DFT results

compound; space group; case; method; remark; result
fcc Li; -; (001) surface plane, slab thickness = 12.9 Å; DFT-PBE; -; density of states within about 0.2 eV of the Fermi level 0.507 states/eV per atom
MgGaN; P4/nmm; (100) surface, 6.3 Å film; DFT-PBE; -; density of states within about 0.2 eV of the Fermi level 0.175 states/eV per atom
tetragonal ordered Ta0.5Nb0.5C; P4/mmm, tetragonal; -; DFT-PBEsol; -; "density of states within about 0.2 eV of the Fermi level 0.335 states/eV per atom; mean Fermi velocity 8.683 10⁵ m/s; shear modulus (Hill average) 243.8 GPa; Young's modulus (Hill average) 589.0 GPa; elastic constant C11 641.9 GPa; elastic constant C12 252.5 GPa"
monoclinic Ru5Rh; C2/m, monoclinic; (100) surface plane, slab thickness = 13.1 Å; DFT-r2SCAN; -; density of states within about 0.2 eV of the Fermi level 1.181 states/eV per atom
CoAgSb2; P-3m1; -; DFT-PBEsol; -; "density of states within about 0.2 eV of the Fermi level 0.663 states/eV per atom; mean Fermi velocity 4.564 10⁵ m/s"
orthorhombic PtSi; -; (001) surface plane, slab thickness = 9.0 Å; DFT-PBEsol; -; density of states within about 0.2 eV of the Fermi level 0.432 states/eV per atom
trigonal Mo2Co2NiSi4; P3m1, trigonal; (11-20) surface plane, slab thickness = 3.7 Å; DFT-PBEsol; -; density of states within about 0.2 eV of the Fermi level 0.794 states/eV per atom
hexagonal Ti2Ga; P63/mmc, hexagonal; -; DFT-PBEsol; -; density of states within about 0.2 eV of the Fermi level 1.184 states/eV per atom
K; Im-3m; -; DFT-r2SCAN; -; "density of states within about 0.2 eV of the Fermi level 0.696 states/eV per atom; mean Fermi velocity 8.914 10⁵ m/s"
CrB-type CaSi; Cmcm; -; DFT (LDA); -; "density of states within about 0.2 eV of the Fermi level 0.468 states/eV per atom; mean Fermi velocity 3.694 10⁵ m/s"
trigonal Ge2Sn; P-3m1, trigonal; -; DFT-r2SCAN; -; density of states within about 0.2 eV of the Fermi level 0.034 states/eV per atom
trigonal ordered Sn1.5Ge0.5C; P3m1, trigonal; (11-20) surface plane, slab thickness = 5.6 Å; DFT (LDA); -; density of states within about 0.2 eV of the Fermi level 0.450 states/eV per atom
trigonal CoNi2Si6; P-3m1, trigonal; (11-20) surface plane, slab thickness = 5.7 Å; DFT-PBE; doubtful; density of states within about 0.2 eV of the Fermi level 0.485 states/eV per atom
orthorhombic ordered RuP0.5As0.5; Pmc21, orthorhombic; (010) surface plane, slab thickness = 13.0 Å; DFT-PBEsol; -; density of states within about 0.2 eV of the Fermi level 0.522 states/eV per atom
MnP-type NiSi; Pnma; (100) surface, 10.3 Å film; DFT-PBEsol; -; density of states within about 0.2 eV of the Fermi level 0.387 states/eV per atom
orthorhombic Rh2CdPb3; Fmm2, orthorhombic; -; DFT-PBE; -; density of states within about 0.2 eV of the Fermi level 0.538 states/eV per atom
TiNbC2; P4/mmm; -; DFT-PBEsol; -; "density of states within about 0.2 eV of the Fermi level 0.317 states/eV per atom; mean Fermi velocity 6.282 10⁵ m/s"
trigonal HfSeTe; P-3m1, trigonal; -; DFT-PBE; -; density of states within about 0.2 eV of the Fermi level 0.211 states/eV per atom
hexagonal NbO2; P63/mmc, hexagonal; isolated sheet, 1 layer thick; PBE+D3(BJ); -; density of states within about 0.2 eV of the Fermi level 0.777 states/eV per atom
trigonal VSe2; P-3m1, trigonal; isolated sheet, 2L; PBE+D3(BJ); not the ground state; "density of states within about 0.2 eV of the Fermi level 0.650 states/eV per atom; spin polarisation near the Fermi level -7.12 %; largest spin moment on one atom 0.401 μB"
HfTa2Ge2Si4; -; (001)-cut slab, thickness ≈ 13 Å, indices referred to the ordered cell, Ti substituted for the outermost Si; DFT (LDA); -; density of states within about 0.2 eV of the Fermi level 0.968 states/eV per atom
Sc2Pb; -; (10-10)-cut slab, thickness ~9 Å, Y replacing the outermost Sc atoms; WC; -; density of states within about 0.2 eV of the Fermi level 1.565 states/eV per atom
hexagonal SrAlSi; P-6m2, hexagonal; (11-20) surface plane, slab thickness = 6.4 Å; WC; doubtful; density of states within about 0.2 eV of the Fermi level 0.372 states/eV per atom
NiCu5; -; (010)-cut slab, with a thickness of about 11 Å; optB88-vdW; -; density of states within about 0.2 eV of the Fermi level 0.391 states/eV per atom